{"compound": "Ti-site co-substituted BaTiO₃ perovskite (1 Al + 1 Nb, 8-f.u. cell)", "system": "lowest arrangement found, stress-free, space group Cm", "method": "r2SCAN+rVV10", "remark": "not checked against measurements", "effective number of nearest neighbors around Ti": 5.4, "largest titanium shift from the ideal position [Å]": 0.17, "average Nb–ligand bond length [Å]": 1.998, "shortest Nb bond length [Å]": 1.978, "effective number of nearest neighbors around Nb": 6, "largest niobium shift from the ideal position [Å]": 0.05}
{"compound": "superlattice of alternating (001) layers of perovskite SrTiO₃ and SrHfO₃", "system": "1 and 3 cation planes in turn, stress-free, space group Pc", "method": "r2SCAN+rVV10", "remark": "not checked against measurements", "effective number of nearest neighbors around Ti": 4.9, "largest titanium shift from the ideal position [Å]": 0.20, "average Hf–ligand bond length [Å]": 2.070, "shortest Hf bond length [Å]": 2.051, "effective number of nearest neighbors around Hf": 6, "largest hafnium shift from the ideal position [Å]": 0.09}
{"compound": "superlattice of alternating (110) layers of perovskite SrTiO₃ and SrHfO₃", "system": "3 and 1 cation planes in turn, stress-free, space group P21", "method": "r2SCAN+rVV10", "remark": "not checked against measurements", "effective number of nearest neighbors around Ti": 5.7, "largest titanium shift from the ideal position [Å]": 0.17, "average Hf–ligand bond length [Å]": 2.048, "shortest Hf bond length [Å]": 2.017, "effective number of nearest neighbors around Hf": 6, "largest hafnium shift from the ideal position [Å]": 0.03}